Calculated properties

amorphous SiO2 with a methylated surface, used as a model of SiOCH, having 2.8 Si-CH3 and 1.4 OH per square nanometer, inhibitor layer of 1,3-diisopropylimidazol-2-ylidene (bound by IiPr + H* → C9H17N2*), 1.45 nm² cell by r²SCAN+rVV10 (remark: this method missed its lab check on layers' densities and losses; one more molecule would fit; one patch of a glass that a learned potential made; the slab may have a lower form) => number of molecules per unit area at saturation (until sites run out or further molecules gain over 0.5 eV less than the first) 0.7 molecules per nm²
hydroxylated monoclinic ZrO2(-111), with 4.5 bridging OH per nm², Zr atom (in C5H6OZr; bonded to O and 5 C, and to 3 O of the surface) of the adsorbed product of the step (O)2Zr(C5H5)(NMe2)* + H2O → (O)2Zr(C5H5)(OH)* + HNMe2 (earlier: ZrCp(NMe2)3 binds at O-H and loses NMe2 as HNMe2, then the grafted group loses NMe2 as HNMe2 to another O-H), coverage 0.75 per nm² by r²SCAN on r²SCAN+rVV10 geometries (remark: the product may have lower forms) => net Bader charge of the zirconium atom in the ground state 2.45 e, atoms-in-molecules (AIM) charge on Zr with the core vacancy present and its charge counted 2.42 e, adsorbate's uptake of Bader electrons in response to core ionisation (overstates the charge transfer) 0.56
rutile-phase TiO2 containing 1 Al and 1 Ta in place of Ti atoms per 8 formula units, lowest arrangement found, (110) film clamped to the lattice of IrO2, space group Cm, the ideal rutile cell's axes a ≤ b by PBEsol (remark: the same calculation in r2SCAN+rVV10 missed its lab check; for one orientation of the dopants; the cell is polar, so this may be a frozen ferroelectric's response; r2SCAN+rVV10 missed a lab check of how strain shifts anatase's soft mode; undoped rutile TiO2 comes out much too soft) => wavenumber of the soft transverse optical phonon polarised along a 21 cm^-1, soft-mode wavenumber along b 21 cm^-1, c-axis soft-mode frequency 62 cm^-1, soft-mode fraction of the ionic dielectric constant along a 0.59, soft-mode dielectric strength normalised to the sum over all polar phonons (E ∥ b) 0.59, relative weight of the soft mode in the phonon part of the permittivity (E ∥ c) 0.46
amorphous In-Zn oxide (In:Zn = 1:3), Zn atom (bonded to 4 O; 3.62 Å from the defect) at interstitial H (charge +1; as a hydroxyl; nearest metals Zn at 2.5 Å, Zn at 2.5 Å, Zn at 2.6 Å, Zn at 2.6 Å and Zn at 2.6 Å) by r2SCAN (remark: such values missed their lab check; a learned potential made the glass; includes a lasting rearrangement of the glass) => electric quadrupole interaction constant C_Q(⁶⁷Zn) -11.0 MHz, electric field gradient asymmetry parameter 0.27
InGaZnO4 (amorphous, quench rate = 270 K/ps), O atom (neighbours Ga at 1.89 Å (which has 4 O), Zn at 1.92 Å (4 O), Zn at 2.12 Å (4 O), In at 2.29 Å (4 O); 3.18 Å from the defect) at an O vacancy (charge +1; the missing O was bonded to 2 In and 1 Zn; nearest metals Zn at 1.9 Å, In at 2.2 Å, In at 2.5 Å, Zn at 2.8 Å and Zn at 3.1 Å) by r2SCAN (remark: a learned potential made the glass; this form is never the stable one in HSE06) => site-projected s spin magnetisation (PAW sphere) 0.009 electrons, p component of the local spin magnetization in the PAW sphere 0.064 electrons
a-Si3N4 with an areal density of 4.3 per nm² for NH2 and 4.3 per nm² for NH, reaction N-H* + SiH3(nBu) → N-SiH2(nBu)* + H2 (SiH3(nBu) = butylsilane), 1.16 nm² cell, gas at 10 Pa by transition-state theory on rev-vdW-DF2//r²SCAN+rVV10 (remark: this method missed its lab check on sticking probabilities; its edge-sharing tetrahedra may be unusually reactive; one patch of a glass that a learned potential made; the slab has a lower form) => log10 of the net rate per site in s⁻¹ at 150 °C, ignoring competing reactions -11.9, log10 of the net rate per site in s⁻¹ at 250 °C, ignoring competing reactions -9.9, log10 of the net rate per site in s⁻¹ at 350 °C, ignoring competing reactions -8.6, log10 of the net rate per site in s⁻¹ at 450 °C, ignoring competing reactions -7.6
titanium-doped Hf0.5Zr0.5O2 in the polar Pca2_1 phase, Ti on 6.25% of cation sites, (111) film at -1% biaxial strain, one quasi-random Hf15Zr15Ti2O64 cell, single domain, axis 1 the long one and 3 along the polarization as counted from fluorite by r²SCAN+rVV10 (remark: not checked against measurements) => effective d33 of a film clamped by its substrate, along the film normal -2.24 pm/V
reaction Ru(EtCp)* → Ru* + (EtCp)* on Ru(10-15) by harmonic transition-state theory on RPBE//rev-vdW-DF2 => log10 k_f(200 °C) in s⁻¹ -0.2, log10 k_f(300 °C) in s⁻¹ 2.1, log10 k_f(400 °C) in s⁻¹ 3.7, log10 of the reverse rate coefficient in s⁻¹ per surface site at 300 °C, for unit coverages of the reacting species 4.9
polar orthorhombic (Pca21) ZrO2 with Ga on 3.12% of the cation sites, Sc on 3.12% of the cation sites and compensating vacancies on 1.56% of the O sites, stress-free, one quasi-random Zr30GaScO63 cell, uniform polarization reversal with the polar and spacer layers swapping roles by HSE06 on r²SCAN+rVV10 geometries => theoretical band gap E_g (at the transition state) 5.20 eV
Fe (Im-3m), in shear on (110) along [1-10], other stresses relaxed by PBEsol (remark: functionals differ widely for this metal) => true shear stress τ at γ = 1.4% 1.08 GPa, true shear stress τ at γ = 3.5% 2.67 GPa, true shear stress τ at γ = 7% 5.17 GPa, true shear stress τ at γ = 10.5% 7.37 GPa, true shear stress τ at γ = 14% 8.81 GPa, true shear stress τ at γ = 17.5% 10.0 GPa
third intermediate in the aqueous cleavage of the Si-N bond of SiF3-N(SiH3)2 (a cluster model of silicon nitride) by HF with acetic acid, 3 further explicit waters, etchant at 1 mol/L, its parts already together, associative path; at this point: adduct by B3LYP-D4/C-PCM => internuclear distance of the scissile Si–N bond to the leaving group 2.017 Å, length of the new Si-O bond 1.846 Å, ∠(new bond, bond to LG) 89 °
the gas-phase dissociation AuMe(PF3)⁺ → AuMe + PF3⁺ by ωB97M-V//ωB97X-D3(BJ) (remark: not checked against measurements) => E_diss at 0 K 3.86 eV
tetragonal (P42/nmc) ZrO2 with In on 6.25% of the cation sites and compensating vacancies on 1.56% of the O sites, clamped to the polar phase's (111) plane at 0% biaxial strain, in its own lowest orientation, one quasi-random Zr30In2O63 cell by r²SCAN+rVV10 => volumetric mass density 6.117 g cm⁻³, effective polar optical phonon frequency 208 cm^-1
cubic tantalum metal (Ta) (Im-3m), mixed edge-screw dislocation with b = 1/2⟨111⟩ and its line at 71° to the Burgers vector, Burgers vector 1/2⟨111⟩, line along ⟨111⟩, glide plane (110), dipole array with cores 23 Å apart by r²SCAN on PBEsol geometries (remark: not checked against measurements) => E/L (core + elastic) 1.102 eV/Å
otherwise clean Si0.5Ge0.5(001)-2×1, strained to the lattice of Si (−2.0%), reaction Cl* + H* → HCl(g) (recombinative desorption) at the two atoms of one dimer (Ge-Cl and Ge-H), 2.36 nm² cell by r²SCAN+rVV10 (remark: one random arrangement of the alloy; the reference surface relaxed to a lower form) => R(Cl-H) in the transition-state geometry, new bond 1.46 Å, R(Ge-H) in the transition-state geometry, bond broken 1.99 Å, R(Ge-Cl) in the transition-state geometry, bond broken 2.55 Å, lower bound on ν‡ (imaginary mode, absolute value) 248 cm^-1
wurtzite Al0.67Sc0.33N(0001) film sandwiched between two Ir(110) electrodes under short-circuit boundary conditions, 8 cation planes thick, ordered alloy with zigzag chains of the rarer cation, fcc Ir strained to fit the film, abrupt single-domain model, at the interface that the polarization points away from by r²SCAN+rVV10 (remark: not checked against measurements) => density of atomic contacts across the interface between film-side N and electrode-side Ir 9.6 per nm², min. contact length (film N to electrode Ir) 2.01 Å, mean interfacial bond length between film N and electrode Ir 2.09 Å, density of atomic contacts across the interface between film-side Sc and electrode-side Ir 10.9 per nm², min. contact length (film Sc to electrode Ir) 2.72 Å, mean interfacial bond length between film Sc and electrode Ir 3.13 Å